Simulation summary

According to DD-RSH-CAM, CdIn₂SiN₄ (I-42m) (at 10 GPa) has a theoretical electronic band gap of 2.05 eV. At the r²SCAN+SOC level, GePb3C3Sn (Cm) shows a D(E) averaged from about 0.4 eV below to about 0.4 eV above EF of 0.074 states/eV per atom. According to PBEsol+DMFT, MnTe (Cmc21) (+1.2% biaxial strain in the (100) plane) has a long-time d-shell moment in the paramagnet (maximum over sites) of 4.761 μB and a largest instantaneous d-shell magnetic moment of 4.786 μB. At the SevenNet-l3i5 (machine-learned potential) level, antiperovskite La₃InO shows a longitudinal wave speed cL in a polycrystal of 3.582 km s⁻¹, an isotropic aggregate VS of 1.613 km s⁻¹ and a Debye temperature from elastic wave velocities of 181.0 K.